formula	case	method	Ga(4p) character of the attached electron's orbital at the anion's equilibrium geometry [%]	Ga(4s) character of the attached electron's orbital at the anion's equilibrium geometry [%]	H(1s) character of the attached electron's orbital at the anion's equilibrium geometry [%]	O(2p) character of the attached electron's orbital at the anion's equilibrium geometry [%]	portion of the geometry-optimised anion's extra-electron orbital falling outside the shells occupied in the free atoms [%]	excess-electron orbital RMS radius (optimised anion) [Å]
gaseous GaH2(OMe)	name: dihydrido(methoxo)gallium	ωB97M-V//ωB97X-D3(BJ)	64	15	10	7	5	2.1